DFT results

At the scalar-relativistic r2SCAN level, a free pair of neutral argon and arsenic atoms (lowest electronic state found, head-on collision, by centre-of-mass energy) (remark: not checked against measurements) shows a distance of closest approach (at 1000 eV) of 0.523 Å and a distance of closest approach (at 3000 eV) of 0.3492 Å. According to RPBE//r2SCAN+rVV10, the etch step *Sr + *OH + HF(g) → *Sr-F + H2O(g) (HF turning OH into H2O, with its F going to Sr; once the site has reacted with 1 HF) on pristine SrO-terminated (001) facet of SrTiO3 in its tetragonal phase (1.21 nm² cell) (remark: not checked against measurements) has an adsorption energy before reaction (negative if bound) of -0.98 eV, a reaction energy (from the separated reactants to the separated products) of -0.64 eV, a reaction energy (from the separated reactants to the adsorbed products, before desorption) of -1.20 eV and a desorption energy of the gaseous product of 0.56 eV. At the RPBE ΔSCF on r2SCAN+rVV10 geometries level, an O atom (in OH; bonded to H, and to 3 Ta of the surface) of reacted acetic acid (split into C2H3O (on Ta) and OH (on Ta)) on clean Ta(110) (coverage 0.81 per nm²) (remark: other products may be lower) shows a core-level O 1s binding energy (from the Fermi level, calibrated to one measured line) of 532.71 eV. At the GGA-PBEsol level, a single ruthenium adatom at the Mg-substituted A step (square microfacet) of Ru(0001), Mg in every third edge site (remark: the adatom is metastable, as it's lower once it enters or rearranges the surface; the added element's arrangement is assumed) shows an energy at the step's foot relative to the terrace of -1.171 eV. According to LAK ΔSCF on r2SCAN geometries, an O atom (neighbours Ga at 1.88 Å (which has 4 O), In at 2.13 Å (6 O), In at 2.15 Å (5 O); 2.44 Å from the defect) at an O vacancy holding one H (charge +1; as H on metal; the missing O was bonded to 3 In and 1 Zn; nearest metals In at 2.1 Å, In at 2.1 Å, In at 2.5 Å, Zn at 2.7 Å and Ga at 3.1 Å) in amorphous InGaZnO4 (cooled at 3 K/ps) (remark: not checked against measurements; a learned potential made the glass; without the cell's charged background, about 0.2 eV higher per unit of positive charge) has a core-level O 1s binding-energy shift (relative to its element's mean in the defect-free film) of -0.15 eV. According to PBE0-D3(BJ) on r2SCAN+rVV10 geometries, borophosphosilicate glass (Si28B6P4O75, B:P:Si = 3:2:14) (over 5 cells of 113 atoms) (remark: the glass is a bond-switching model) has a calculated median gap at Γ with tail states of 7.77 eV. At the B2GP-PLYP-D3(BJ)//ωB97X-D3(BJ) level, the gas-phase dissociative ionization e⁻ + MoCl3(NMe2) → MoCl2(NMe2)⁺ + Cl + 2 e⁻ (remark: not checked against measurements; spin-contaminated) shows a thermochemical threshold energy at 0 K of 11.18 eV. At the harmonic transition-state theory on optB88-vdW//rev-vdW-DF2 level, the reaction Rh(CO)3* → Rh(CO)2* + CO* on Rh(111) (remark: the same calculation in rev-vdW-DF2 missed its lab check on barriers) shows a log10 of the forward rate constant in s⁻¹ (200 °C) of 10.9, a log10 of the forward rate constant in s⁻¹ (300 °C) of 11.3, a log10 of the forward rate constant in s⁻¹ (400 °C) of 11.6 and a log10 of the backward rate constant in s⁻¹ (300 °C, per site at unit coverages) of 9.8.